At the DFT (r2SCAN) level, NiB₄ (R3̄m) shows an a of 2.903 Å, a c lattice constant of 14.95 Å, a crystal density of 4.653 g/cc, a nearest-neighbor distance averaged over all atoms of 1.754 Å and a minimum distance between any two atoms of 1.676 Å.
At the DFT (r2SCAN) level, TcCaSrBaO₆ (I4̄) shows an electronic DOS in a window of about ±0.4 eV centered on the Fermi energy of 0.560 states/eV per atom and an E_mix (ref. Ba₂CaTcO₆ and Sr₂CaTcO₆, both I4/m) of 8.054 meV atom⁻¹.